Calculated properties

r²SCAN ΔSCF on r²SCAN+rVV10 geometries predicts that a surface Rh atom (bonded to 9 Rh, and to C of the adsorbate; 0.1 Å above the adsorbate-free surface's top heavy atom; one of 4 alike) beside intact adsorbed hexafluorobutadiene on bare Rh(111) (coverage 1.01 per nm²) (remark: its lab check passed, but had no case like this) has a Rh 3d5/2 core-level binding energy relative to EF (calibrated against one experimental peak) of 307.19 eV, a XPS chemical shift of Rh 3d5/2 from the substrate component of -0.03 eV, an initial-state contribution to the substrate-referenced rhodium 3d5/2 binding-energy shift of -0.36 eV and a final-state contribution to the Rh 3d5/2 core-level shift relative to the substrate peak of 0.33 eV.